## amorphous SiOₓ with x = 1.5 (modelled as Si44O66), one He atom
r2SCAN+rVV10 results
remark: not checked against measurements; the glass is a bond-switching model
solution energy at the lowest site (from the free gas, negative if bound, median over 5 cells): -0.05 eV
solution energy at the lowest site with zero-point energy (from the free gas, negative if bound, median over 5 cells): -0.03 eV